First-principles data

1. A15 V3Au, tantalum substitutional on gold, 1 out of 8: M11-L near-Fermi-level density of states (DOS, window half-width ≈ 0.4 eV) 1.266 states/eV per atom
2. Cu14AlSn (Amm2), neutral vacancy on the copper sublattice (site 7 of 7), 48-site supercell: HISS near-Fermi-level density of states (DOS, window half-width ≈ 0.4 eV) 0.218 states/eV per atom
3. NiAl2B2 (P4/mbm): DFT (PBEsol) near-Fermi-level density of states (DOS, window half-width ≈ 0.4 eV) 0.293 states/eV per atom
4. La5AgSn2 (I4/mmm), neutral La-on-Ag antisite, 32-atom cell: r2SCAN+SOC near-Fermi-level density of states (DOS, window half-width ≈ 0.4 eV) 1.019 states/eV per atom
5. Y3Sc2SiTe5 (C2/m): HISS near-Fermi-level density of states (DOS, window half-width ≈ 0.4 eV) 0.242 states/eV per atom
6. Mo3ReS6Te2 (Pmm2): r2SCAN meta-GGA near-Fermi-level density of states (DOS, window half-width ≈ 0.4 eV) 0.245 states/eV per atom
7. ordered Ba0.5Ca0.5IrO4 (C2): vdW-DF-C09 near-Fermi-level density of states (DOS, window half-width ≈ 0.4 eV) 0.607 states/eV per atom, near-EF spin polarization 38.72 %, largest on-site spin moment 0.475 μB
8. TiTa2Si2 (P4/mbm), aluminum substitutional on silicon, 1 out of 12: HSE06 hybrid DFT near-Fermi-level density of states (DOS, window half-width ≈ 0.4 eV) 0.215 states/eV per atom
9. Ca2NbPt3Ge4 (P-4m2), neutral vacancy on the germanium sublattice (site 1 of 3), 30-site supercell: HSE06 hybrid DFT near-Fermi-level density of states (DOS, window half-width ≈ 0.4 eV) 0.369 states/eV per atom
10. La2PtGe3 (Pmm2): WC near-Fermi-level density of states (DOS, window half-width ≈ 0.4 eV) 0.480 states/eV per atom
11. FeCoSi (Pnma): r2SCAN meta-GGA near-Fermi-level density of states (DOS, window half-width ≈ 0.4 eV) 0.625 states/eV per atom, near-EF spin polarization -45.02 %, largest on-site spin moment 2.619 μB
12. Pt5B2 (P-1), neutral Pt interstitial, 28-atom cell: DFT (PBEsol) near-Fermi-level density of states (DOS, window half-width ≈ 0.4 eV) 0.463 states/eV per atom
13. Mg2Sc2Ag3Zn (P-4m2), neutral vacancy on the scandium sublattice, 32-site supercell: DFT (PBEsol) near-Fermi-level density of states (DOS, window half-width ≈ 0.4 eV) 0.607 states/eV per atom
14. Sc2IrPd3Si4 (C222), indium substitutional on palladium (4-fold site), 1 out of 9: rev-vdW-DF2 near-Fermi-level density of states (DOS, window half-width ≈ 0.4 eV) 0.447 states/eV per atom
15. MgYIn (P-62m), zinc substitutional on magnesium, dopant: Zn, 16.7%: HSE06 hybrid DFT near-Fermi-level density of states (DOS, window half-width ≈ 0.4 eV) 0.189 states/eV per atom
16. YPt3Ni2 (P6/mmm), cobalt substitutional on nickel, 1 out of 12: DFT (PBEsol) near-Fermi-level density of states (DOS, window half-width ≈ 0.4 eV) 0.888 states/eV per atom, near-EF spin polarization -3.71 %, net μ_spin per cell 1.073 μB, largest on-site spin moment 1.028 μB
17. La3Pd5Si (C2/m), Cu substituting for Pd (12-fold site), 1 in 20: DFT (PBEsol) near-Fermi-level density of states (DOS, window half-width ≈ 0.4 eV) 0.524 states/eV per atom
18. CaCuIn (P31m): DFT-LDA near-Fermi-level density of states (DOS, window half-width ≈ 0.4 eV) 0.571 states/eV per atom
19. V2TiMoO8 (Cmm2), sulfur substitutional on oxygen (site 3 of 4), 1 out of 16: HSE06 hybrid DFT near-Fermi-level density of states (DOS, window half-width ≈ 0.4 eV) 0.019 states/eV per atom, net μ_spin per cell 8 μB, largest on-site spin moment 1.621 μB
20. Pd12Zn3Bi (P4/mmm), magnesium substitutional on zinc (site 2 of 2), 1 out of 6: r2SCAN+SOC near-Fermi-level density of states (DOS, window half-width ≈ 0.4 eV) 0.733 states/eV per atom
21. Ca2IrSn8 (P4/mmm): LAK near-Fermi-level density of states (DOS, window half-width ≈ 0.4 eV) 0.354 states/eV per atom
22. TiRhAl5 (P4/mmm), Ir substituting for Rh, 1 in 4: r2SCAN meta-GGA near-Fermi-level density of states (DOS, window half-width ≈ 0.4 eV) 0.368 states/eV per atom
23. WOI3 (P4_2/mnm): r2SCAN+rVV10 near-Fermi-level density of states (DOS, window half-width ≈ 0.4 eV) 0.578 states/eV per atom
24. Ti3GaC (Cmmm), neutral vacancy on the gallium sublattice, 30-site supercell: AM05 near-Fermi-level density of states (DOS, window half-width ≈ 0.4 eV) 0.759 states/eV per atom
25. Hf5In2 (P-1): SG4 near-Fermi-level density of states (DOS, window half-width ≈ 0.4 eV) 0.914 states/eV per atom
26. TiRh7 (Fm-3m), Zr substituting for Ti, 1 in 4: DFT (PBEsol) near-Fermi-level density of states (DOS, window half-width ≈ 0.4 eV) 0.985 states/eV per atom
27. ZrPdNiSn (F-43m), neutral nickel-on-tin antisite defect, 32-site supercell: MS-PBEl near-Fermi-level density of states (DOS, window half-width ≈ 0.4 eV) 0.547 states/eV per atom
28. TiAl3-type Pd3In (I4/mmm): mBEEF near-Fermi-level density of states (DOS, window half-width ≈ 0.4 eV) 0.552 states/eV per atom
29. BaIr2PdGa4 (R-3m): r2SCAN+SOC (remark: doubtful) near-Fermi-level density of states (DOS, window half-width ≈ 0.4 eV) 0.362 states/eV per atom
30. Ti5Pd (Cmmm), V substituting for Ti (site 2 of 3), 1 in 20: DFT (PBEsol) near-Fermi-level density of states (DOS, window half-width ≈ 0.4 eV) 1.413 states/eV per atom
31. CrAu6In (P4/mmm): r2SCAN meta-GGA (remark: not the ground state) near-Fermi-level density of states (DOS, window half-width ≈ 0.4 eV) 0.371 states/eV per atom, near-EF spin polarization 6.81 %, largest on-site spin moment 4.002 μB
32. Mg8LaZn4 (I4/mmm): HSE06 hybrid DFT (remark: doubtful) near-Fermi-level density of states (DOS, window half-width ≈ 0.4 eV) 0.278 states/eV per atom